Calculated properties

Formula  System  Theory  Remark  Molecular adsorption energy (negative if bound) [eV]
amorphous Al2O3 with 7.2 OH per nm²  bis(ethylbenzene)molybdenum adsorbed on a full inhibitor layer of bis(dimethylamino)dimethylsilane (bound by SiMe2(NMe2)2 + H* → SiC4H12N* + C2H7N; 1.8 per nm²), less one molecule per cell,, 1.11 nm² cell  r2SCAN+rVV10  not checked against measurements; crowded by its periodic images; one patch of a glass that a learned potential made; the slab has a lower form  -1.34
amorphous Si₃N₄ with surface densities of 4.3 NH₂ and 4.3 NH per nm²  tetrakis(dimethylamido)hafnium adsorbed on a full inhibitor layer of CF3COOH (bound by CF3COOH + NH2* → C2O2F3* + NH3; 3.4 per nm²), less one molecule per cell,, surface cell area 1.16 nm²  r2SCAN+rVV10  not checked against measurements; one patch of a glass that a learned potential made; the slab has a lower form  -0.80
a-HfO₂ (6.7 OH/nm²)  tetrakis(ethylmethylamido)hafnium adsorbed on a full inhibitor layer of acetic acid (bound by AcOH + OH* → C2H3O2* + H2O; 6.7 per nm²), less one molecule per cell,, surface cell area 1.19 nm²  r2SCAN+rVV10  not checked against measurements; crowded by its periodic images; one patch of a glass that a learned potential made  -0.90
clean TiN(100)  MoCl5 adsorbed on a full inhibitor layer of acetic acid (bound by AcOH → C2H3O2* + ½ H2; 5.6 per nm²), surface cell area 1.78 nm²  optB88-vdW//r2SCAN+rVV10  not checked against measurements; the adsorbed precursor is ionized, so this holds only at about one per cell  -1.73
clean Cu(111)  H2O adsorbed on a full inhibitor layer of iodoethane (bound by EtI → C2H5* + I*; 2.7 per nm²), surface cell area 1.48 nm²  optB88-vdW//r2SCAN+rVV10  r2SCAN+rVV10 missed its lab check on layers' densities and losses  -0.05
amorphous SiO2 with 4.1 OH per nm²  (1,3-cyclohexadiene)(p-cymene)ruthenium adsorbed on a full inhibitor layer of bis(dimethylamino)dimethylsilane (bound by SiMe2(NMe2)2 + H* → SiC4H12N* + C2H7N; 2.1 per nm²), less one molecule per cell,, 1.45 nm² cell  rev-vdW-DF2//r2SCAN+rVV10  not checked against measurements; one patch of a glass that a learned potential made; the reference layer relaxed to a lower form; the slab has a lower form  -0.85
clean W(110)  pentakis(dimethylamido)tantalum adsorbed on a full inhibitor layer of aniline (bound by aniline → C6H6N* + ½ H2; 2.0 per nm²), surface cell area 1.48 nm²  r2SCAN+rVV10  not checked against measurements  -1.14
a-Ta₂O₅ (4.7 OH/nm²)  tricarbonyl(trimethylenemethane)ruthenium adsorbed on a full inhibitor layer of trimethoxy(propyl)silane (bound by Si(nPr)(OMe)3 + H* → SiC5H13O2* + CH4O; 1.6 per nm²), surface cell area 1.27 nm²  ωB97M-V//r2SCAN+rVV10  not checked against measurements; one patch of a glass that a learned potential made; the slab has a lower form  -0.72